Simulation summary

When S on Ge's site next to interstitial O in diamond-cubic Ge (Fd-3m) (at the measured lattice, charge +1, Cs symmetry) is calculated with PBEsol (remark: the cell may be too small), the average distance between the defect O and its 2 neighbouring Ge atoms in a supercell of 64 lattice sites sampled at a single k-point is 1.780 Å and the average distance between the defect S and its 2 neighbouring Ge atoms in a supercell of 64 lattice sites sampled at a single k-point is 2.403 Å.